Computed values

We ran HSE06 on r2SCAN geometries on a primary knock-on sulfur atom in MoS2 (2H polytype, bonded to 3 Mo, 150-atom cell at 0 K, at r2SCAN+rVV10's lattice, kicked along [-0.11 -0.89 1 -0.55], 104° from pointing at a bonded neighbour, on a line that passes 1.1 Å from the S atom 4.7 Å ahead, one trajectory after a recoil of 14.3 eV) (remark: not checked against measurements) and found that its excess potential energy ΔE_pot over the pristine lattice at the trajectory's highest-energy snapshot is 11.29 eV.
We ran r2SCAN on a S–H defect pair (S_C–H_i) in C in Fd-3m (net spin 0 μB at charge +1 and 1 μB at charge 0) (remark: such values missed their lab check) and found that its structural relaxation energy of the q = +1 state from the atomic positions of the q = 0 state is 0.47 eV, its S (q = +1, from the q = 0 geometry) is 6.8, its effective mode energy in charge state +1, one-dimensional +1/0 configuration coordinate is 69 meV, its structural relaxation energy of the q = 0 state from the atomic positions of the q = +1 state is 0.33 eV, its S (q = 0, from the q = +1 geometry) is 5.4 and its effective mode energy in charge state 0, one-dimensional +1/0 configuration coordinate is 61 meV.
When an O atom (neighbours Ga at 1.78 Å (which has 4 O), Ga at 1.78 Å (4 O)) in non-crystalline Ga-Zn oxide of metal composition Ga:Zn = 1:1 (defect-free, quenched sample 1, 1 eV broadening, energy scale calibrated to ZnO's measured peak) is calculated with LAK with a full core hole on r2SCAN geometries (remark: such values missed their lab check; a learned potential made the glass), the X-ray absorption onset E_onset at the O K edge (0.25 Mb criterion) is 531.70 eV, the centre of gravity of the oxygen K-edge X-ray absorption spectrum over 528–548 eV is 538.28 eV and the energy of the sole O K-edge XANES peak is 533.6 eV.
We ran DD-PBE0 on HSE06 geometries on Co on Sn's site in rutile SnO2 in P42/mnm (charge +1, spin 1, about C2v symmetry, nucleus: Sn with 6 O at 2.06 to 2.09 Å, 3.15 Å from the atom with the most spin, mean of 2 alike) (remark: the ground state is unsure; the isotropic part lacks core polarization) and found that its isotropic ¹¹⁹Sn hyperfine coupling constant A_iso is 19.2 MHz and its ¹¹⁹Sn dipolar hyperfine coupling T (A∥ = a_iso + 2T) is -0.40 MHz.
We ran RPBE on r2SCAN+rVV10 geometries on a shorted capacitor of polar (Pca21) Hf0.5Zr0.5O2 (001) between W(110) electrodes (8 cation planes thick, ordered alloy, bcc W strained to fit the film, abrupt single-domain model, polarization counted from cubic fluorite, with Nb in place of the metal of the electrode's first plane at its top interface) (remark: not checked against measurements) and found that its ΔΦ_Bn (mean of top and bottom interfaces, up minus down polarization) is -0.24 eV and its energy difference between the two polarisation directions (upward minus downward) is 0.67 J m⁻².
We ran r2SCAN+rVV10 on Si–Co–Si-terminated CoSi2(111) dosed from the pristine state to 16.4 adsorbed Cl per nm² (1.10 nm² cell) (remark: a rebuilt layer, which a real surface needn't reach; r2SCAN+rVV10's magnetism here may be an artefact) and found that its pre-modification mean Bader charge, lifted surface Si bonded to 3 added Cl is 0.41 e and its post-modification mean Bader charge, lifted surface Si bonded to 3 added Cl is 2.21 e.
We ran r2SCAN+rVV10 on rescaled rev-vdW-DF2 geometries on hydrogen interstitial in the subsurface region of W(110) (the most weakly bound atom of an adsorbed layer of 10.5 H atoms/nm² (6 per cell), with the others left on the surface, most stable site up to 2.15 Å deep) (remark: the same calculation in rev-vdW-DF2 missed its lab check on pure metals) and found that its energy relative to adsorbed H is 1.39 eV.
We ran r2SCAN on Ag migration by the vacancy mechanism in Ni2Al3 in P-3m1 (on Al's site, paired with a vacancy of Al) (remark: in the lowest pair an atom of Ni has filled the Al vacancy and left its own site empty) and found that its net atomic charge of Ag from Bader analysis, lowest-energy state is -0.45 e, its μ(Ag) in the lowest-energy state is 0 Bohr magnetons, its relaxation volume in the lowest-energy state is -4.9 Å³, its d_min(Ag-Ni) in the lowest-energy configuration is 2.64 Å and its d_min(Ag-Al) in the lowest-energy configuration is 2.70 Å.
When the cleavage of the Si(OH)2-O Si-O bond in ring Si(OH)2O(SiH2O) (strained-SiO2 cluster model) by HF in the presence of H3PO4, in water (3 further explicit waters, etchant at 1 mol/L, its parts already together, associative path) is calculated with ωB97M-V/C-PCM//B3LYP-D4 (remark: this method missed its lab check), the ΔG(separated reactants → reactant complex) at 25 °C is 11.1 kJ mol⁻¹, the Gibbs free energy of the first transition state (Si-F bond formation and H transfer) relative to the separated reactants at 25 °C is 22.9 kJ mol⁻¹, the Gibbs free energy change for forming the intermediate adduct from the separated reactants at 25 °C is -16.2 kJ mol⁻¹ and the Gibbs free energy of the product complex relative to the separated reactants at 25 °C is -97.0 kJ mol⁻¹.
When a supported Mg_3 cluster on the θ-TaN(0001) surface with a complete NH layer in the next N positions is calculated with PBEsol (remark: an idealized termination; the same calculation in r2SCAN+rVV10 missed its lab check; reactions weren't searched for, so a lower one may exist), the energy of the configuration with broken surface bonds relative to the lowest-energy intact one is -1.34 eV.
We ran PBEsol on In/Cu(111) (single adatom, B step, triangular microfacet) (remark: the same calculation in r2SCAN+rVV10 missed its lab check on barriers) and found that its hop barrier on the terrace at the top of the step is 0.038 eV, its hopping activation energy along the base of the step is 0.245 eV, its hopping barrier for interlayer transport down the step, measured from the upper-edge site is 0.310 eV, its saddle-point energy for hopping down the step relative to the terrace-diffusion saddle point is 0.273 eV, its activation energy for step descent via the exchange mechanism, starting at the upper edge is 0.213 eV and its additional step-edge barrier for exchange descent, taken as descent saddle energy minus terrace saddle energy is 0.176 eV.
We ran r2SCAN on diffusion of the interstitial O along the coincidence interface of C54 TiSi2(001) with Si-terminated 3C-SiC(111) (matched at 3:7 surface cells, rotated by 10.7°, SiC strained by 1.6% and 1%, with a the shortest axis and c the longest) (remark: this method missed its lab check; an idealized interface) and found that its [110] migration barrier is 1.81 eV, its E_m (in-plane, ⊥ [110]) is 1.81 eV, its migration barrier along the easiest direction, referenced to bulk is 1.35 eV and its migration barrier in the easiest direction minus the bulk's, plus the segregation energy is -1.11 eV.